Simulation summary

[r²SCAN] In3Tl2Cl2Br3 in #8 (remark: doubtful: the cell and its end members may not have kept one structure): energy of mixing from Tl5Cl2Br3 and In5Cl2Br3 in the C2/m structure = 0.543 meV/atom
[GGA-PBEsol] In2Tl3Cl2Br3 in #8 (remark: doubtful: the cell and its end members may not have kept one structure): energy of mixing from Tl5Cl2Br3 and In5Cl2Br3 in the C2/m structure = 0.231 meV/atom